First-principles data

At the ωB97M-V//ωB97X-D3(BJ) level, gaseous Y(NMe2)3 (name: tris(dimethylamido)yttrium) shows an Y 5s contribution to the orbital occupied by the extra electron at the optimized anion geometry of 41 %, an Y 4d contribution to the orbital occupied by the extra electron at the optimized anion geometry of 19 %, an added-electron orbital character not attributable to occupied free-atom shells (geometry-optimized anion) of 33 % and an rms radius of the anion orbital holding the extra electron after geometry relaxation of 2.8 angstrom.